r²SCAN on HSE06 geometries run on β-SiC, Ni substituting for Si, 3C polytype, charge 0, spin 1, about Cs symmetry, nucleus: C with 3 Si at 1.86 to 1.89 Å and 1 Ni at 1.95 Å, 1.95 Å from the atom with the most spin (remark: in a test radical the isotropic part was over 25% off the all-electron value) finished: isotropic ¹³C hyperfine coupling a = 21.9 MHz, axial ¹³C hyperfine coupling b (A∥ = a + 2b) = 8.06 MHz
r²SCAN on HSE06 geometries run on cubic C in Fd-3m, No. 227, B–Be complex (B_C–Be_C), charge 0, spin 1/2, about Cs symmetry, nucleus: C with 3 C at 1.49 to 1.54 Å and 1 Be at 1.60 Å, 2.76 Å from the atom with the most spin, mean of 2 alike (remark: probably depends on the cell's size; in a test radical the isotropic part was over 25% off the all-electron value) finished: isotropic ¹³C hyperfine coupling a = 8.91 MHz, axial ¹³C hyperfine coupling b (A∥ = a + 2b) = 6.63 MHz